Relaxed structures from a DFT study of an ordered monolayer of the carboxylic acid C12H24O3 (R-COOH → RCOO* + H*, R = 11-hydroxyundecyl, H* on a surface anion) on bare AlN(10-10)

They can include metastable forms, forms that only their symmetry keeps from distorting, and reference structures, such as a clean host or a free molecule. Many lattices were held, and may come from another functional. Learned potentials proposed many of the starting structures, and made any amorphous part.

A slab (24 Al, 24 C, 48 H, 24 N and 6 O atoms), relaxed in rev-vdW-DF2 with the first 24 atoms held:
126
Lattice="8.2133 4.3864 0 -2.3426 4.3864 0 0 0 48" pbc="T T F"
N 0.482 2.393 1
N 3.22 3.856 1
N 5.958 5.318 1
Al 1.306 0.851 1.201
Al 4.044 2.313 1.201
Al 6.782 3.775 1.201
Al -1.162 2.178 1.763
Al 1.576 3.64 1.763
N -2.057 3.853 1.84
Al 4.313 5.102 1.763
N 0.681 5.315 1.84
N 3.419 6.777 1.84
N -0.898 1.683 3.64
N 1.839 3.146 3.64
N 4.577 4.608 3.64
Al -0.01 0.019 3.68
Al 2.728 1.481 3.68
Al 5.466 2.944 3.68
Al 0.197 2.927 4.512
Al 2.935 4.389 4.512
N -0.699 4.605 4.535
Al 5.672 5.851 4.512
N 2.039 6.067 4.535
N 4.776 7.529 4.535
Al 1.362 0.745 6.336
N 0.461 2.414 6.328
Al 6.832 3.663 6.347
N 3.218 3.883 6.329
N 5.943 5.345 6.348
Al 4.109 2.202 6.351
Al -1.174 2.204 7.239
Al 1.568 3.669 7.208
N -2.07 3.881 7.245
N 0.654 5.332 7.222
Al 4.295 5.126 7.264
N 3.412 6.812 7.252
Al 2.792 1.498 9.039
N 1.849 3.138 8.989
Al 8.193 4.408 9.023
N -0.887 1.696 9.087
Al 5.41 2.897 9.092
N 4.575 4.602 9.093
Al 0.241 2.966 9.879
Al 2.872 4.443 9.915
N -0.7 4.59 9.893
Al 5.66 5.857 9.946
N 2.03 6.039 9.899
N 4.781 7.518 9.874
H -0.908 4.849 10.869
H 4.723 7.826 10.863
O 0.833 2.69 11.603
O 2.845 3.722 11.657
O 5.754 5.606 11.722
C 2.019 2.862 12.095
O 7.642 4.564 12.384
C 6.592 5.178 12.64
H 0.596 5.48 12.609
C 2.443 1.911 13.176
H 1.54 1.475 13.631
H 4.371 2.727 13.729
H 6.463 7.655 13.772
C 6.2 5.525 14.06
H 5.1 5.573 14.126
C 3.418 2.455 14.218
H -0.317 2.447 14.427
H 2.878 4.544 14.362
C 6.793 6.881 14.484
H 6.566 4.727 14.729
H 1.297 6.018 14.917
C 2.875 3.647 15.008
H 1.815 3.46 15.277
H 0.699 0.635 15.628
C 6.368 7.27 15.9
H 4.746 3.996 16.041
H 5.261 7.279 15.958
C 3.67 3.916 16.287
C -1.314 4.246 16.346
H -0.206 4.244 16.303
H 3.329 6.049 16.36
H 6.7 6.495 16.619
H 3.577 3.043 16.958
C 3.23 5.174 17.03
H 2.149 5.099 17.27
H 0.861 2.381 17.513
C -1.766 4.633 17.754
H 7.683 4.664 17.786
H 5.094 5.5 18.08
H 2.244 1.538 18.224
C 1.136 1.584 18.233
C 4.013 5.431 18.316
H 3.669 7.566 18.368
H -1.466 3.838 18.465
H 3.906 4.563 18.992
C 3.57 6.697 19.045
H 2.487 6.618 19.275
H 1.08 4.095 19.427
C 0.665 1.978 19.633
H -0.438 2.078 19.64
H 2.411 3.148 20.101
C 1.31 3.27 20.131
H 5.408 7.11 20.115
H 0.9 1.158 20.341
C 4.333 6.964 20.342
H 6.238 4.696 20.51
H 4.276 6.069 20.987
C 6.14 3.778 21.118
H 5.057 3.635 21.289
H 1.534 5.76 21.397
C 0.906 3.681 21.549
H -0.179 3.899 21.584
H 2.794 4.635 21.94
C 1.721 4.879 22.041
H 1.07 2.825 22.234
H 7.865 4.33 22.328
C 6.826 3.974 22.47
H 6.049 5.945 22.935
H 4.557 7.386 22.982
C 6.108 4.946 23.399
C 1.474 5.253 23.501
H 0.503 5.761 23.629
O 4.752 4.546 23.671
H 4.746 3.569 23.868
H 3.339 5.665 23.984
O 2.474 6.155 24.005
H 1.453 4.339 24.126
H 6.668 5.049 24.348

A slab (24 Al, 24 C, 48 H, 24 N and 6 O atoms), relaxed in rev-vdW-DF2 with the first 24 atoms held:
126
Lattice="-7.8182 1.4622 0 -0.3952 -5.8486 0 0 0 48" pbc="T T F"
N -2.651 -4.917 1
N -7.731 -1.993 1
N -4.993 -0.531 1
Al -6.907 -3.536 1.201
Al -4.17 -2.074 1.201
Al -1.432 -0.612 1.201
Al -1.557 -3.671 1.763
N -5.19 -3.458 1.84
N -2.452 -1.996 1.84
Al -6.638 -0.746 1.763
Al -3.9 0.716 1.763
N -7.532 0.928 1.84
N -1.293 -4.165 3.64
N -6.374 -1.241 3.64
N -3.636 0.221 3.64
Al -0.405 -5.829 3.68
Al -5.485 -2.905 3.68
Al -2.747 -1.443 3.68
Al -2.936 -4.384 4.512
N -6.57 -4.168 4.535
Al -0.198 -2.921 4.512
N -3.832 -2.706 4.535
N -1.094 -1.244 4.535
Al -5.279 0.003 4.512
N -2.665 -4.893 6.343
Al -4.109 -2.181 6.343
N -7.748 -1.972 6.329
Al -1.378 -0.721 6.344
N -5.003 -0.503 6.327
Al -6.847 -3.647 6.35
Al -4.315 -5.106 7.239
N -5.189 -3.427 7.231
Al -6.657 -0.714 7.214
N -7.565 0.957 7.236
Al -1.56 -3.655 7.251
N -2.462 -1.976 7.258
Al -5.522 -2.926 9.045
Al -2.749 -1.446 9.046
N -6.369 -1.235 8.995
Al -8.172 -4.364 9.069
N -1.288 -4.163 9.09
N -3.643 0.208 9.067
Al -2.957 -4.38 9.919
N -6.572 -4.143 9.882
N -3.83 -2.719 9.896
Al -7.945 -1.484 9.947
N -1.075 -1.291 9.921
Al -5.359 0.093 9.872
H -3.982 -2.496 10.897
H -1.234 -0.94 10.88
O -2.672 -4.919 11.609
O -5.361 -0.598 11.589
O -7.404 -1.573 11.747
C -6.288 -1.177 12.257
C -2.833 -4.265 12.751
O -3.548 -3.262 12.878
H -1.068 -5.19 13.465
H -6.142 -3.496 13.692
C -6.015 -1.328 13.727
C -2.028 -4.846 13.885
H -4.947 -1.102 13.854
H -2.529 -0.989 13.937
H -6.574 -0.51 14.225
C -6.345 -2.669 14.396
H -1.821 -4.032 14.599
C -2.29 -0.166 14.636
H -7.411 -2.712 14.661
H -3.242 0.166 15.089
H -0.389 -0.982 15.229
H -4.426 -2.886 15.33
C -5.482 -2.838 15.65
C -1.325 -0.649 15.72
H -5.45 0.882 15.849
H -2.116 -2.643 16.046
H -1.427 -5.629 16.344
H -5.573 -1.933 16.284
C -5.816 -4.067 16.496
C -1.814 -1.762 16.643
H -6.833 -3.966 16.924
H -7.625 -0.971 17.072
H -3.798 -4.431 17.174
H -2.723 -1.438 17.185
C -4.802 -4.288 17.619
C -0.719 -2.155 17.636
H -4.844 -0.54 17.922
H -1.315 -4.204 18.012
H -4.727 -3.366 18.23
H -0.439 -1.262 18.229
C -4.723 0.376 18.534
C -1.072 -3.292 18.592
H -6.827 -2.342 18.996
H -5.701 0.538 19.029
H -2.668 -0.013 19.084
H -1.991 -3.04 19.156
C -7.753 -2.133 19.568
C -3.642 0.139 19.589
H -0.391 -5.68 19.918
H -4.063 -1.96 19.894
H -3.916 -4.793 20.199
H -7.537 -1.224 20.163
C -8.035 -3.299 20.513
C -3.919 -1.049 20.509
H -5.959 -3.718 20.957
H -1.843 -1.425 20.973
H -4.876 -0.896 21.044
H -1.159 -4.579 21.065
C -6.904 -3.553 21.51
C -2.798 -1.3 21.52
H -3.195 -3.419 21.74
H -6.915 0.187 21.81
H -6.741 -2.646 22.124
H -2.665 -0.408 22.162
C -3.047 -2.535 22.388
C -6.784 1.1 22.421
H -0.945 -2.888 22.765
H -4.702 0.717 22.892
H -3.98 -2.411 22.968
H -7.734 1.253 22.965
C -1.894 -2.827 23.331
C -5.667 0.855 23.417
O -2.159 -4.082 23.995
H -5.951 -4.12 24.09
H -1.783 -2.011 24.072
O -5.996 -0.327 24.179
H -1.419 -4.265 24.603
H -5.272 -0.49 24.81

A slab (24 Al, 24 C, 48 H, 24 N and 6 O atoms), relaxed in rev-vdW-DF2 with the first 24 atoms held:
126
Lattice="8.2133 4.3864 0 -2.3426 4.3864 0 0 0 48" pbc="T T F"
N 0.482 2.393 1
N 3.22 3.856 1
N 5.958 5.318 1
Al 1.306 0.851 1.201
Al 4.044 2.313 1.201
Al 6.782 3.775 1.201
Al -1.162 2.178 1.763
Al 1.576 3.64 1.763
N -2.057 3.853 1.84
Al 4.313 5.102 1.763
N 0.681 5.315 1.84
N 3.419 6.777 1.84
N -0.898 1.683 3.64
N 1.839 3.146 3.64
N 4.577 4.608 3.64
Al -0.01 0.019 3.68
Al 2.728 1.481 3.68
Al 5.466 2.944 3.68
Al 0.197 2.927 4.512
Al 2.935 4.389 4.512
N -0.699 4.605 4.535
Al 5.672 5.851 4.512
N 2.039 6.067 4.535
N 4.776 7.529 4.535
Al 1.367 0.744 6.348
N 0.462 2.418 6.348
Al 6.839 3.669 6.337
N 3.201 3.876 6.328
N 5.955 5.348 6.328
Al 4.1 2.198 6.351
Al 4.298 5.128 7.208
N 0.654 5.341 7.244
Al 7.035 6.585 7.249
N 3.421 6.81 7.222
Al 1.563 3.671 7.252
N 6.138 8.263 7.254
Al -0.005 0.022 9.036
Al 5.419 2.902 9.038
N 4.587 4.601 8.991
Al 2.79 1.506 9.082
N 1.845 3.15 9.071
N 7.299 6.061 9.106
Al 0.21 2.95 9.939
Al 2.916 4.481 9.885
N -0.694 4.599 9.877
Al 5.622 5.82 9.913
N 2.057 6.066 9.883
N 4.792 7.507 9.918
H -0.898 4.822 10.875
H 4.655 7.828 10.889
O 3.501 4.15 11.62
O 5.557 5.099 11.644
O 0.427 2.758 11.698
C 4.665 4.279 12.112
O 0.517 0.672 12.545
C 0.411 1.902 12.69
H 3.135 6.867 12.721
C 5.023 3.354 13.238
H 0.512 4.607 13.583
H 4.074 2.977 13.653
H 6.927 4.15 13.918
C 0.195 2.519 14.054
H -0.902 2.648 14.144
H 1.95 3.795 14.229
C 0.851 3.873 14.334
C 5.938 3.886 14.335
H 5.359 5.969 14.428
H 0.495 1.773 14.808
H 3.757 7.448 15.048
C 5.349 5.08 15.086
H 4.282 4.882 15.32
H 3.09 2.081 15.464
C 0.486 4.335 15.747
H -0.619 4.381 15.827
H 2.172 5.648 16.124
H 7.186 5.43 16.172
C 1.065 5.681 16.175
C 6.102 5.376 16.384
H 5.78 7.514 16.385
H 0.804 3.562 16.475
H 5.975 4.524 17.075
C 5.669 6.662 17.082
H 4.587 6.605 17.32
H 3.306 3.814 17.374
H 1.866 1.74 17.624
C 2.972 1.684 17.589
H -0.68 2.624 18.119
H 4.666 2.93 18.079
C 3.56 3.002 18.084
H 0.911 5.261 18.292
H 0.253 0.314 18.383
C 6.454 6.947 18.361
H 6.348 6.094 19.055
C 6.018 8.227 19.07
H 3.55 5.502 19.305
H 4.936 8.159 19.303
C 3.093 3.392 19.488
H 1.992 3.517 19.491
H 4.863 4.521 19.968
C 3.764 4.665 20
H -0.353 4.263 20.131
H 3.307 2.559 20.188
C -1.426 4.11 20.363
H 0.473 1.841 20.564
H -1.475 3.211 21.004
C 0.377 0.912 21.155
H 7.509 5.147 21.323
H 4.049 7.133 21.279
C 3.369 5.07 21.422
H 2.288 5.311 21.459
H 5.273 5.984 21.849
C 4.203 6.25 21.927
H 3.515 4.205 22.099
H 2.09 1.471 22.383
C 1.063 1.079 22.512
H -1.178 4.473 22.983
H 0.259 3.014 23.077
C 3.928 6.634 23.379
C 0.321 1.99 23.482
H 2.948 7.13 23.483
O 7.179 5.952 23.712
H 7.171 4.966 23.854
H 5.772 7.061 23.919
O 4.907 7.552 23.894
H 3.908 5.724 24.012
H 0.867 2.041 24.444

A slab (16 Al, 12 C, 24 H, 16 N and 3 O atoms), relaxed in rev-vdW-DF2 with the first 16 atoms held:
71
Lattice="-5.0804 2.9243 0 -0.3952 -5.8486 0 0 0 48" pbc="T T F"
N -4.994 -0.531 1
N -2.256 0.931 1
Al -4.17 -2.074 1.201
Al -1.432 -0.612 1.201
Al -1.557 -3.671 1.763
N -2.452 -1.996 1.84
Al -3.9 0.716 1.763
N -4.794 2.39 1.84
N -1.293 -4.165 3.64
N -3.636 0.221 3.64
Al -0.405 -5.829 3.68
Al -2.747 -1.443 3.68
Al -2.936 -4.384 4.512
Al -0.198 -2.921 4.512
N -3.832 -2.706 4.535
N -1.094 -1.244 4.535
Al -4.114 -2.181 6.344
Al -1.37 -0.724 6.349
N -5.006 -0.503 6.331
N -2.273 0.95 6.336
Al -1.575 -3.636 7.214
N -2.48 -1.961 7.244
N -4.795 2.411 7.235
Al -3.915 0.731 7.25
N -1.285 -4.17 8.997
Al -0.045 -0.022 9.044
Al -2.695 -1.427 9.073
N -3.648 0.215 9.112
Al -2.905 -4.372 9.876
Al -0.283 -2.854 9.902
N -3.821 -2.731 9.879
N -1.091 -1.235 9.92
H -3.954 -2.428 10.854
O -2.383 -4.501 11.647
O -0.266 -3.704 11.621
C -1.187 -4.455 12.106
H -1.688 -1.144 12.641
H -4.965 -2.91 13.039
C -0.854 -5.352 13.27
C -1.541 -0.542 13.557
H -2.501 -0.025 13.741
H -0.656 -4.708 14.149
H -2.56 -3.051 14.211
H -0.284 -2.017 14.531
C -1.207 -1.441 14.744
C -2.348 -2.403 15.085
H -3.274 -1.817 15.25
H -0.981 -0.821 15.635
H -2.992 0.946 15.778
H -1.137 -3.836 16.175
C -2.077 -3.265 16.317
C -2.819 1.615 16.643
H -4.154 -3.662 16.772
H -1.893 -2.606 17.189
H -3.899 -0.837 17.347
H -1.632 0.188 17.76
C -2.565 0.771 17.893
C -3.717 -0.178 18.219
H -4.644 0.409 18.365
H -2.778 -4.407 18.755
H -4.729 -2.683 18.781
H -2.525 -1.592 19.352
C -3.483 -1.044 19.458
C -4.62 -2.045 19.677
H -0.491 -4.416 19.79
H -3.391 -0.389 20.346
H -3.45 -3.47 20.82
C -4.42 -2.949 20.886
H -0.811 -0.664 21.016
O -5.008 1.85 20.961
H -4.413 -2.353 21.82

A slab (16 Al, 12 C, 24 H, 16 N and 3 O atoms), relaxed in rev-vdW-DF2 with the first 16 atoms held:
71
Lattice="-5.0804 2.9243 0 -0.3952 -5.8486 0 0 0 48" pbc="T T F"
N -4.994 -0.531 1
N -2.256 0.931 1
Al -4.17 -2.074 1.201
Al -1.432 -0.612 1.201
Al -1.557 -3.671 1.763
N -2.452 -1.996 1.84
Al -3.9 0.716 1.763
N -4.794 2.39 1.84
N -1.293 -4.165 3.64
N -3.636 0.221 3.64
Al -0.405 -5.829 3.68
Al -2.747 -1.443 3.68
Al -2.936 -4.384 4.512
Al -0.198 -2.921 4.512
N -3.832 -2.706 4.535
N -1.094 -1.244 4.535
Al -4.107 -2.186 6.349
Al -1.376 -0.718 6.344
N -5.01 -0.512 6.336
N -2.267 0.96 6.33
N -2.451 -1.975 7.235
Al -3.916 0.75 7.215
N -4.822 2.425 7.243
Al -1.571 -3.655 7.251
Al -2.78 -1.484 9.045
N -3.625 0.216 8.998
N -1.304 -4.172 9.112
Al -5.432 -2.89 9.073
Al -3.02 -4.314 9.902
N -3.828 -2.696 9.919
N -1.08 -1.271 9.882
Al -5.243 0.011 9.881
H -1.212 -0.964 10.856
O -2.606 0.691 11.62
O -4.718 -0.122 11.653
C -3.521 -0.065 12.109
H -4.444 -2.582 12.687
H -2.216 -1.455 13.013
C -3.171 -0.958 13.27
C -4.253 -1.984 13.597
H -5.198 -1.459 13.825
H -2.936 -0.313 14.139
H -4.861 1.357 14.279
H -2.964 -3.472 14.505
C -3.874 -2.893 14.764
C -4.608 1.997 15.148
H -0.443 -0.338 15.358
H -3.604 -2.28 15.647
H -0.569 -3.414 15.867
H -3.364 0.543 16.17
C -4.29 1.122 16.36
C -0.34 -2.761 16.732
H -1.265 -2.179 16.92
H -4.058 1.771 17.227
H -1.421 -5.209 17.473
H -4.193 -1.294 17.759
C -5.109 -0.701 17.953
C -1.17 -4.566 18.339
H -2.079 -3.971 18.555
H -4.864 -0.046 18.811
H -1.817 -1.201 18.99
H -5.001 -3.093 19.354
C -0.852 -5.451 19.545
C -1.593 -0.574 19.873
H -2.517 -0.013 20.103
H -0.637 -4.812 20.422
H -0.33 -2.046 20.829
C -1.264 -1.488 21.037
O -2.365 -2.402 21.217
H -2.138 -3.023 21.932
H -1.101 -0.893 21.958

A slab (16 Al, 12 C, 24 H, 16 N and 3 O atoms), relaxed in rev-vdW-DF2 with the first 16 atoms held:
71
Lattice="5.4756 2.9243 0 -2.3426 4.3864 0 0 0 48" pbc="T T F"
N 0.482 2.393 1
N 3.22 3.856 1
Al 1.306 0.851 1.201
Al 4.044 2.313 1.201
Al -1.162 2.178 1.763
Al 1.576 3.64 1.763
N -2.057 3.853 1.84
N 0.681 5.315 1.84
N -0.898 1.683 3.64
N 1.839 3.146 3.64
Al -0.01 0.019 3.68
Al 2.728 1.481 3.68
Al 0.197 2.927 4.512
Al 2.935 4.389 4.512
N -0.699 4.605 4.535
N 2.039 6.067 4.535
Al 4.105 2.21 6.343
N 0.459 2.411 6.336
N 3.215 3.887 6.331
Al 1.362 0.735 6.351
Al 1.561 3.667 7.206
N 0.678 5.345 7.223
Al 4.298 5.128 7.259
N 3.392 6.802 7.256
Al 2.685 1.441 9.035
N 1.846 3.138 8.992
Al 0.055 0.036 9.085
N 4.572 4.603 9.117
Al 0.189 3.024 9.888
Al 2.895 4.372 9.885
N -0.682 4.605 9.897
N 2.047 6.046 9.906
H 1.895 6.343 10.88
O 0.792 2.71 11.637
O 2.838 3.687 11.632
C 1.953 2.877 12.121
H -0.962 4.646 12.69
H 1.044 6.134 13.194
C 2.338 2.074 13.334
C 1.41 0.89 13.597
H 0.38 1.262 13.747
H 2.365 2.767 14.198
H 3.983 5.545 14.238
H 0.528 4.071 14.654
C -0.498 4.459 14.809
C -1.44 3.295 15.117
H 3.01 6.613 15.263
H -0.438 5.117 15.7
H 3.426 3.597 15.86
H -0.004 2.098 16.214
C -1.024 2.507 16.358
C 3.494 4.298 16.716
H 2.473 4.711 16.852
H -0.953 3.201 17.217
H 2.831 1.721 17.424
H 4.907 3.088 17.823
C 3.896 3.519 17.968
C 2.91 2.398 18.297
H 1.898 2.827 18.434
H 3.982 4.211 18.828
H -0.115 4.181 18.887
H 1.957 5.537 19.394
C 0.942 5.957 19.527
C -0.059 4.828 19.781
H 1.268 0.856 19.93
H 3.348 2.232 20.413
H 1.318 3.531 20.826
C 0.306 3.959 20.968
O -0.676 2.908 21.07
H -0.395 2.282 21.761
H 0.324 4.563 21.898

A slab (40 Al, 24 C, 48 H, 40 N and 6 O atoms), relaxed in rev-vdW-DF2 with the first 40 atoms held:
158
Lattice="-13.2937 -1.4621 0 -0.3952 -5.8486 0 0 0 48" pbc="T T F"
N -5.389 -6.379 1
N -13.207 -4.917 1
N -2.651 -4.917 1
N -10.469 -3.455 1
N -7.731 -1.993 1
Al -12.383 -6.46 1.201
Al -9.645 -4.998 1.201
Al -6.907 -3.536 1.201
Al -4.17 -2.074 1.201
Al -1.432 -0.612 1.201
N -10.665 -6.383 1.84
Al -4.295 -5.133 1.763
N -7.927 -4.92 1.84
Al -12.113 -3.671 1.763
Al -1.557 -3.671 1.763
N -5.19 -3.458 1.84
Al -9.376 -2.209 1.763
N -13.008 -1.996 1.84
N -2.452 -1.996 1.84
Al -6.638 -0.747 1.763
N -4.031 -5.627 3.64
N -11.849 -4.165 3.64
N -1.293 -4.165 3.64
N -9.112 -2.703 3.64
N -6.374 -1.241 3.64
Al -10.961 -5.829 3.68
Al -0.405 -5.829 3.68
Al -8.223 -4.367 3.68
Al -5.485 -2.905 3.68
Al -2.747 -1.443 3.68
N -12.045 -7.092 4.535
Al -5.674 -5.846 4.512
N -9.308 -5.63 4.535
Al -2.936 -4.384 4.512
N -6.57 -4.168 4.535
Al -10.754 -2.921 4.512
Al -0.198 -2.921 4.512
N -3.832 -2.706 4.535
Al -8.017 -1.459 4.512
N -1.094 -1.244 4.535
N -5.407 -6.356 6.33
Al -9.587 -5.101 6.342
N -2.664 -4.908 6.327
Al -6.848 -3.651 6.348
N -10.481 -3.425 6.325
Al -4.115 -2.181 6.341
N -7.735 -1.971 6.332
Al -12.324 -6.568 6.357
N -13.218 -4.884 6.355
Al -1.366 -0.737 6.356
Al -7.042 -6.575 7.245
N -10.672 -6.338 7.238
Al -4.316 -5.104 7.211
N -7.944 -4.909 7.232
Al -1.579 -3.67 7.23
Al -12.115 -3.618 7.237
N -5.2 -3.42 7.244
Al -9.391 -2.17 7.21
N -2.474 -1.997 7.235
N -13.026 -1.956 7.252
N -4.038 -5.651 8.996
Al -8.172 -4.358 9.039
N -9.105 -2.709 8.99
Al -2.709 -1.449 9.041
Al -10.998 -5.862 9.066
N -1.312 -4.192 9.093
N -11.811 -4.149 9.088
Al -5.526 -2.942 9.072
Al -13.269 -1.474 9.142
N -6.362 -1.24 9.102
Al -0.246 -2.817 9.723
N -12.035 -7.076 9.926
N -9.286 -5.654 9.879
Al -5.699 -5.738 9.88
Al -2.974 -4.436 9.9
N -6.582 -4.163 9.911
Al -10.754 -2.797 9.895
N -3.817 -2.746 9.899
Al -8.038 -1.483 9.88
N -1.105 -1.262 9.9
H -9.464 -5.368 10.852
H -3.992 -2.446 10.869
O -5.084 -6.156 11.621
O -10.067 -3.27 11.6
O -3.166 -4.938 11.693
O -8.194 -1.994 11.66
H -12.944 -5.026 11.886
C -8.955 -2.911 12.128
C -4.052 -5.699 12.228
H -1.367 -1.559 12.255
H -11.015 -6.045 12.836
C -12.751 -4.783 12.96
H -12.172 -3.839 12.962
H -8.53 -4.719 13.102
H -6.399 -3.372 13.099
H -3.498 -2.392 13.273
C -1.425 -1.757 13.343
H -1.486 -3.93 13.376
C -8.516 -3.642 13.365
H -12.431 -6.867 13.484
C -11.877 -5.909 13.516
C -3.876 -6.102 13.665
C -0.797 -3.115 13.669
C -2.871 -1.66 13.817
H -0.826 -0.957 13.825
C -7.148 -3.247 13.903
H -4.874 -6.088 14.131
H -9.306 -3.519 14.127
H -3.227 -5.367 14.165
H -7.143 -2.174 14.168
H -9.418 -6.488 14.58
H -6.76 -5.16 14.812
H -0.661 -3.196 14.765
C -11.367 -5.631 14.935
H -4.673 -3.681 14.864
H -2.938 -1.933 14.887
H -11.03 -4.576 14.999
C -6.766 -4.093 15.116
C -10.212 -6.542 15.351
H -10.161 -1.748 15.359
H -12.189 -5.725 15.67
C -5.401 -3.728 15.693
H -7.542 -4.008 15.9
H -2.859 -4.348 16.11
H -5.439 -2.711 16.125
H -7.195 -0.967 16.279
H -5.054 -5.745 16.355
C -9.614 -6.192 16.714
H -9.373 -5.111 16.739
C -4.89 -4.718 16.742
H -0.85 -5.512 16.757
H -8.207 -2.235 17.017
C -7.97 -1.157 17.046
C -3.4 -4.556 17.054
H -2.65 -0.836 17.107
H -11.576 -2.297 17.33
H -10.373 -6.356 17.5
C -2.769 -5.79 17.702
H -5.489 -4.625 17.667
H -3.24 -3.668 17.695
H -0.474 -1.986 17.73
C -1.245 -5.704 17.775
H -5.469 -1.134 18.155
C -0.18 -1.109 18.338
H -0.954 -4.827 18.386
H -11.493 -4.558 18.376
C -11.951 -2.445 18.36
C -7.397 -0.832 18.42
H -7.632 -5.586 18.519
H -3.188 -5.948 18.713
O -6.173 -1.536 18.697
O -9.836 -3.39 18.928
H -11.661 -1.547 18.937
C -11.251 -3.648 18.96
H -8.104 -1.151 19.203
H -9.365 -4.15 19.317
H -0.557 -1.3 19.361
H -11.591 -3.81 20.002

A slab (40 Al, 24 C, 48 H, 40 N and 6 O atoms), relaxed in rev-vdW-DF2 with the first 40 atoms held:
158
Lattice="-1.9475 10.235 0 -7.8182 1.4622 0 0 0 48" pbc="T T F"
N -2.256 0.931 1
N -7.336 3.856 1
N -4.598 5.318 1
N -1.861 6.78 1
N -6.941 9.704 1
Al -6.512 2.313 1.201
Al -3.774 3.775 1.201
Al -1.037 5.237 1.201
Al -6.117 8.161 1.201
Al -3.379 9.623 1.201
Al -1.162 2.178 1.763
N -4.794 2.39 1.84
N -2.057 3.852 1.84
Al -6.243 5.102 1.763
Al -3.505 6.564 1.763
N -7.137 6.777 1.84
N -4.399 8.239 1.84
Al -8.585 9.489 1.763
Al -5.847 10.951 1.763
N -9.48 11.163 1.84
N -0.898 1.683 3.64
N -5.979 4.608 3.64
N -3.241 6.07 3.64
N -8.321 8.994 3.64
N -5.583 10.456 3.64
Al -0.01 0.019 3.68
Al -5.09 2.944 3.68
Al -2.352 4.406 3.68
Al -7.433 7.33 3.68
Al -4.695 8.792 3.68
Al -2.541 1.465 4.512
N -6.175 1.681 4.535
N -3.437 3.143 4.535
Al -7.621 4.389 4.512
Al -4.884 5.851 4.512
N -8.517 6.067 4.535
Al -2.146 7.314 4.512
N -5.78 7.529 4.535
N -3.042 8.991 4.535
Al -7.226 10.238 4.512
N -2.273 0.954 6.334
Al -6.447 2.201 6.339
Al -3.719 3.666 6.348
N -7.342 3.876 6.325
N -1.878 6.799 6.327
N -6.945 9.728 6.33
Al -0.982 5.124 6.351
N -4.617 5.343 6.356
Al -6.056 8.046 6.356
Al -3.319 9.512 6.351
Al -1.176 2.21 7.21
N -2.09 3.878 7.245
Al -6.28 5.13 7.229
Al -3.513 6.614 7.233
N -7.157 6.798 7.233
N -4.418 8.279 7.247
Al -8.594 9.508 7.213
N -9.472 11.191 7.215
N -4.802 2.408 7.261
Al -5.854 10.954 7.25
N -0.87 1.672 8.984
Al -5.078 2.92 9.048
N -8.333 8.987 8.995
Al -1.984 10.204 9.024
Al -2.284 4.426 9.074
N -5.978 4.567 9.104
N -3.228 6.071 9.092
Al -7.454 7.3 9.092
Al -4.671 8.782 9.129
N -5.592 10.467 9.108
Al -4.972 6.009 9.672
Al -2.474 1.453 9.88
N -6.147 1.63 9.907
N -3.411 3.109 9.915
Al -7.703 4.449 9.897
N -8.509 6.049 9.906
Al -2.166 7.436 9.896
N -5.807 7.55 9.897
N -3.036 9.02 9.896
Al -7.25 10.166 9.918
H -6.354 1.93 10.87
H -3.515 3.397 10.9
O -1.946 1.323 11.641
O -7.661 3.624 11.616
O -1.556 7.042 11.613
O -7.393 9.59 11.684
C -0.774 1.446 12.138
C -8.214 8.687 12.105
H -1.398 4.814 12.735
H -6.872 7.254 12.74
H -3.805 9.297 13.146
H -7.379 1.537 13.164
C -7.748 7.761 13.195
C -0.457 0.683 13.394
H -3.526 0.703 13.511
C -8.809 6.758 13.642
H -3.718 4.708 13.676
C -3.537 10.039 13.921
H -2.467 6.852 13.953
H -7.349 8.364 14.03
H -7.937 2.874 14.155
H -8.322 5.963 14.235
C -2.85 0.564 14.37
C -2.119 5.933 14.46
H -2.578 1.581 14.717
H -6.102 4.505 14.718
C -3.318 5.007 14.666
H -3.135 9.475 14.781
H -7.557 10.523 14.869
H -4.761 6.585 15.003
H -2.989 4.069 15.154
H -5.609 8.993 15.232
H -1.725 6.252 15.446
C -4.436 5.645 15.493
C -5.535 10.069 15.492
C -5.648 4.734 15.703
H -0.561 2.755 15.835
C -6.934 10.609 15.783
H -4.933 1.454 16.018
H -5.315 3.765 16.122
H -7.024 6.324 16.229
H -1.808 8.673 16.224
H -4.929 10.109 16.417
H -4.028 5.945 16.479
C -6.705 5.34 16.629
C -7.936 4.452 16.822
H -7.564 8.783 16.751
H -2.825 2.442 16.891
C -7.608 9.875 16.941
C -9.064 10.275 17.167
H -7.624 3.48 17.254
H -1.5 4.589 17.253
H -3.905 8.236 17.443
H -9.118 11.355 17.404
H -6.252 5.544 17.618
C -1.196 3.623 17.703
C -2.43 2.736 17.88
H -7.03 10.057 17.865
H -1.816 6.922 18.036
H -3.807 4.376 18.129
C -1.927 8.001 18.268
H -2.158 1.799 18.402
C -3.414 8.319 18.431
H -6.052 7.703 18.5
O -4.676 2.566 18.729
C -3.533 3.438 18.651
H -0.763 3.867 18.692
H -3.538 9.372 18.747
H -3.984 6.34 19.081
H -5.367 3.02 19.246
H -9.219 9.624 19.23
C -4.119 7.384 19.414
C -5.61 7.652 19.514
H -3.183 3.708 19.667
H -5.8 8.623 20.012
O -6.206 6.572 20.263
H -7.142 6.79 20.427
H -3.663 7.455 20.417
